Computed values

Within optB88-vdW//rev-vdW-DF2, the reaction of adsorbed H2 with adsorbed Cl to give adsorbed HCl and adsorbed H on Rh(111) pre-covered with 4.0 Cl atoms per nm² (cell cross-section 1.01 nm^2) (remark: the same calculation in rev-vdW-DF2 missed its lab check on clean surfaces' barriers; an adsorbed state may be short-lived; a stray imaginary mode, so a lower structure may lie near; DFT didn't follow the whole path; the top lies below the separated reactants or products) is found to have a reverse activation barrier from the separately adsorbed products of -0.33 eV. Pt in place of one Nb atom 4.6 Å below the Nb(110) surface was studied in rev-vdW-DF2 (remark: this method missed its lab check on pure metals), where its substitution energy (Pt taken from solid Pt, Nb returned to solid Nb) equals -1.92 eV. Si on Zr's site in monoclinic ZrO2 (space group P21/c) (charge +1, spin 1/2, about C1 symmetry, nucleus: Si with 4 O at 1.62 to 1.70 Å, part of the defect, 3.35 Å from the atom with the most spin) was studied in DD-PBE0 on HSE06 geometries (remark: the isotropic part lacks core polarization), where its isotropic ²⁹Si hyperfine coupling a equals 0.92 MHz and its axial ²⁹Si hyperfine coupling b (A∥ = a + 2b) equals -0.39 MHz. Within PBEsol on r2SCAN geometries, Pb substituting for Mo at the (112) coherent twin boundary in cubic Mo (space group Im-3m) (remark: not checked against measurements) is found to have a segregation energy (on the site nearest the fault plane, negative if bound) of -0.332 eV and a segregation energy (on the lowest site near the fault, negative if bound) of -0.336 eV.